First-principles data

NbWTe4 (Cm), 2D sheet, 1 monolayer
functional: r2SCAN meta-GGA
work function Φ: 5.02 eV

RuNi2Cu2 (C2/m), (001)-oriented surface, t_film = 8.1 Å
functional: DFT (PBEsol)
N(E) within ~0.2 eV of EF: 1.111 states/eV per atom
spin polarization ratio near the Fermi energy: -7.78 %
maximum spin magnetic moment on a single atom: 0.763 μB

AgCuAs2Te2 (Pmn21), (100)-oriented surface, t_film = 8.7 Å
functional: PET-OMat-S (machine-learned potential)
surface energy: 0.25 J/m^2

Al2Cu (P-3m1), substitutional Si on the Al site, substituted fraction x = 1/18
functional: WC
N(E) within ~0.4 eV of EF: 0.272 states/eV per atom

WMoTe4 (P-6m2), Sb substituting for Te (next to 3 Mo), 1 in 16
functional: SevenNet-l3i5 (machine-learned potential)
remark: doubtful: it includes the strain energy of another functional's geometry
ΔE_sub: 0.70 eV

ZnIn3Al6 (P1)
functional: DFT (PBEsol)
atomic volume: 19.8 Å³/atom

scheelite-type hafnium orthosilicate (I41/a), (001)-oriented surface, t_film = 5.3 Å
functional: DFT (PBE)
mean nearest-neighbour (NN) spacing: 1.739 angstrom
film thickness (nucleus to nucleus): 4.297 angstrom
min. internuclear distance: 1.669 angstrom

Al4Se3S (P3m1), substitutional Sn on the Al site (site 2 of 4), substituted fraction x = 1/16
functional: DFT-LDA
calculated largest eigenvalue gap in the neighborhood of the Fermi level: 1.018 eV
calculated electronic gap between occupied and empty levels: 0.000 eV